1. NiAs-type PdSb, (0001)-plane biaxial strain: +2%: PBE+rVV10L DOS within ~0.2 eV of EF 0.507 states/eV per atom, average electron speed at the Fermi level 7.480 10⁵ m/s, strain energy Es 8.217 meV atom⁻¹, average in-plane normal stress (+ tensile, − compressive) 3.006 GPa